DFT results

formula  symmetry  case  functional  result
ScCuB  Cmcm  (100) surface plane, 6.8 Å thick film  r²SCAN  mean distance to the nearest neighbour 2.177 Å; distance between the film's outermost nuclei 5.404 Å; shortest distance between two atoms 1.706 Å
Sc2BiSbTe6  Pm  sheet, 1 layer  HSE06+D3  mean distance to the nearest neighbour 2.926 Å; height between the outermost atoms 7.127 Å; lattice constant a 4.226 Å; lattice constant b 7.320 Å
Cu8P  I4/mmm  (100) surface plane, 7.6 Å thick film  r²SCAN  mean distance to the nearest neighbour 2.403 Å; distance between the film's outermost nuclei 6.176 Å; shortest distance between two atoms 2.282 Å
La2AsSb  P63/mmc  (11-20) surface, 6.6 Å film  r²SCAN  mean distance to the nearest neighbour 3.012 Å; distance between the film's outermost nuclei 4.600 Å; shortest distance between two atoms 2.928 Å
dialuminum triselenide  P3m1  ultrathin sheet, 1L  r2SCAN+D3(BJ)  mean distance to the nearest neighbour 2.395 Å; height between the outermost atoms 6.199 Å; lattice constant a 3.748 Å
BaMgPdAl  R3m  (11-20) surface plane, 8.9 Å thick film  r²SCAN  mean distance to the nearest neighbour 2.775 Å; distance between the film's outermost nuclei 7.519 Å; shortest distance between two atoms 2.486 Å
La2YNi  P4mm  (110) surface plane, 7.4 Å thick film  r²SCAN  mean distance to the nearest neighbour 2.949 Å; distance between the film's outermost nuclei 5.147 Å; shortest distance between two atoms 2.611 Å
SrAu2Al2  P4/nmm  (100) surface plane, 6.7 Å thick film  r²SCAN  mean distance to the nearest neighbour 2.702 Å; distance between the film's outermost nuclei 4.793 Å; shortest distance between two atoms 2.501 Å
TiMo2S6  Cm  sheet, 1 layer  r2SCAN+D3(BJ)  mean distance to the nearest neighbour 2.396 Å; height between the outermost atoms 3.166 Å; lattice constant a 3.215 Å; lattice constant b 16.80 Å
NbV4Pt5  P4/mmm  (110) surface plane, 7.6 Å thick film  r²SCAN  mean distance to the nearest neighbour 2.625 Å; distance between the film's outermost nuclei 6.166 Å; shortest distance between two atoms 2.551 Å
Sc2Co2Si  C2/c  (010) surface, 10.0 Å film  r²SCAN  mean distance to the nearest neighbour 2.391 Å; distance between the film's outermost nuclei 8.798 Å; shortest distance between two atoms 2.250 Å
Pt2NiAl4  R-3m  (10-10) surface plane, 3.6 Å thick film  r²SCAN  mean distance to the nearest neighbour 2.418 Å; distance between the film's outermost nuclei 2.607 Å; shortest distance between two atoms 2.334 Å
OsAl  -  (110) thin film, about 11 Å thick, with iridium in place of the outermost osmium  PBEsol  mean distance to the nearest neighbour 2.560 Å; height between the outermost atoms 8.535 Å; distance from a replaced site to the nearest atom of the rest of the film 2.532 Å
tantalum(IV) oxide  I41/a  (110) surface plane, 3.4 Å thick film  r²SCAN  mean distance to the nearest neighbour 1.939 Å; distance between the film's outermost nuclei 2.516 Å; shortest distance between two atoms 1.885 Å
Ca2Pd2Ge  C2/c  (010) surface plane, 11.2 Å thick film  r²SCAN  mean distance to the nearest neighbour 2.693 Å; distance between the film's outermost nuclei 9.963 Å; shortest distance between two atoms 2.467 Å
ordered In0.4Al0.6P  R3m  (11-20) surface plane, 6.0 Å thick film  r²SCAN  mean distance to the nearest neighbour 2.390 Å; distance between the film's outermost nuclei 4.696 Å; shortest distance between two atoms 2.307 Å